Calculated properties

With r2SCAN+rVV10, we obtain for R-3 TiNb3O6(10-11) on F-43m ZnS(110) a separation work of 0.846 J/m2, a minimum interfacial distance of 2.02 Å and an interface dipole of -1.11 eV.

With r2SCAN+rVV10, we obtain for a film of Ta(110) (Im-3m) on CaTiO3(010) (Pnma), lattice match 4 (remark: this method failed a lab check: work of separation) a separation work of 2.65 J/m2.

Calculations on monolayer PbO stacked on monolayer GaGeTe with HSE06 with r2SCAN's spin-orbit shift yield a computed energy gap of the bottom layer of 1.58 eV and a computed energy gap of the top layer of 3.56 eV.

Calculations on the HfPdSn(110) (F-43m)/Si3Ge(112) (P-4m2) [diamond structure (110)] heterointerface with r2SCAN+rVV10 with HSE06 band edges yield a valence band step from the substrate to the film of 0.0173 eV and a conduction band step from the substrate to the film of -0.227 eV.

With HSE06 + SOC, we obtain for the ZnxCd1−xTe (x = 0.0625)/HgxMg1−xTe (x = 0.6875) heterojunction, pseudomorphic on CdTe(001) a conduction band step from the first layer to the second layer of -0.590 eV, a valence band step from the second layer to the first layer of -0.155 eV, a computed energy gap of the first layer of 1.27 eV and a computed energy gap of the second layer of 0.524 eV.

With r2SCAN+rVV10, we obtain for Fm-3m TiN(100) on Fm-3m HfO2(111) (remark: this method failed a lab check: work of separation) a separation work of 1.40 J/m2.

Calculations on a film of CaAg(010) (Cmcm) on 6H SiC(10-10) with r2SCAN+rVV10 (remark: this method failed a lab check: work of separation) yield a separation work of 2.62 J/m2.

With r2SCAN+rVV10 with HSE06 band edges, we obtain for the MoTe2(0001) (P6_3/mmc)/BaCl2(001) (Pnma) heterointerface a valence band step from the substrate to the film of 2.09 eV and a conduction band step from the substrate to the film of -2.95 eV.

With r2SCAN+rVV10, we obtain for GaGeTe on PtS2 an interlayer binding energy of 13.6 meV/Å^2, a d_int of 3.63 Å and an interface dipole of -0.167 eV.

Calculations on Ti3AlN(111) (Pm-3m) on top of SrZnO2(001) (Pnma) with r2SCAN+rVV10 with HSE06 band edges (remark: this method failed a lab check: a barrier's change between two metals on one substrate) yield a Schottky barrier to the conduction band of 0.598 eV and a Schottky barrier to the valence band of 3.26 eV.

With r2SCAN+rVV10, we obtain for a film of MoC(10-10) (P-6m2) on PbZrO3(001) (Pbam) (remark: this method failed a lab check: work of separation) a separation work of 1.46 J/m2.

Calculations on a film of Cu(110) (Fm-3m) on CaO2H2(0001) (P-3m1) with r2SCAN+rVV10 (remark: this method failed a lab check: work of separation) yield a separation work of 0.536 J/m2.

Calculations on the NaO(10-10) (P-62m)/RbBr(110) (Fm-3m) heterointerface with r2SCAN+rVV10 with HSE06 band edges yield a valence band step from the substrate to the film of 1.40 eV and a conduction band step from the substrate to the film of 0.0163 eV.

With HSE06 with r2SCAN's spin-orbit shift, we obtain for PbO on GeH a computed energy gap of the bottom layer of 1.95 eV and a computed energy gap of the top layer of 3.56 eV.

Calculations on a film of GeTe(110) (Fm-3m) on SiO2(01-11) (P3_221) with r2SCAN+rVV10 yield a separation work of 0.151 J/m2, a minimum interfacial distance of 1.85 Å and an interface dipole of -0.330 eV.

Calculations on the SrSnO3/KNbO3 heterojunction, pseudomorphic on KNbO3(001) with a dielectric-dependent hybrid + SOC yield a valence band step from the second layer to the first layer of -0.662 eV, a computed energy gap of the first layer of 4.49 eV and a computed energy gap of the second layer of 2.89 eV.